First-principles data

| Formula | Space group | Case | Theory | Remark | Result |
|---|---|---|---|---|---|
| ordered Hf0.5Zr0.5N | P-6m2 | neutral nitrogen vacancy defect (VN), relative to the pure elements, supercell of 36 atoms | PET-OMAD-S (machine-learned potential) | - | ΔEf 3.35 eV |
| Li3PSe3S | Cm | - | PET-OMat-S+D3(BJ) (machine-learned potential) | - | enthalpy of formation -0.84 eV/atom |
| Zn3MgGe4Te12 | Pm | - | DFT-PBEsol | doubtful: the cell and its end members may not have kept one structure | mixing energy relative to MgGeTe3 and ZnGeTe3 in the Pm structure 4.139 meV/atom |
| ordered Sc0.5In0.5N | P3m1 | - | DFT (LDA) | - | enthalpy of formation -1.27 eV/atom |
| BiNaSSe | R3m | (11-20) surface, d_slab = 4.1 Å | revPBE | - | ionization potential 4.83 eV |
| Mo2Nb | P-3m1 | - | revTPSS | - | electronic DOS in a window of about ±0.4 eV centered on the Fermi energy 0.553 states/eV per atom |
| TlBiTe2 | R-3m | (10-10) surface, 5.3 Å film | DFT-PBE | - | E_surf 0.23 J m-2 |
| Al2InSbAs2 | Imm2 | (100) surface, d_slab = 4.2 Å | DFT (r2SCAN) | - | ionization potential 5.36 eV |
| ordered Al0.5In1.5O3 | R3 | - | DFT (LDA) | - | orientationally averaged electronic relative permittivity εr,∞ 4.464; direction-averaged n(0) 2.113 |
| InAgAu3 | P3m1 | (11-20) surface, d_slab = 4.6 Å | DFT-PBE | - | E_vac − EF 4.68 eV |
| OsCo5 | R32 | - | PET-OMat-S (machine-learned potential) | - | polycrystalline transverse sound velocity 3.113 km/s; Debye temperature derived from elastic moduli 458.5 K |
| L10 FeNi | P4/mmm | (110) surface, d_slab = 10.5 Å | DFT-PBEsol | - | net magnetization 1.67 μ_B/atom |